DFT results

Compound & System & Theory & Remark & net growth per cycle of silicon at a deposition temperature of 300 °C [atoms/nm²] & net growth per cycle of tungsten at a deposition temperature of 300 °C [atoms/nm²] \\
\hline
thermal AB-cycle ALD of WSi2 (A = WCl5, B = Si2H6) on Si-terminated tetragonal WSi2(112) & doses: 10 Pa for 2 s then 100 Pa for 10 s, with 5 s purges & a mean-field microkinetic model on r²SCAN+rVV10//rev-vdW-DF2 (worse than guessing on published processes) & this model missed its lab check; some by-products' volatility is assumed; saturation is unsure, as dense layers rebuild the surface; no growth of WSi2; that may be false, as this functional puts deposition too far uphill; the amount may depend on the film's assumed reach & 0.00 & 0.00 \\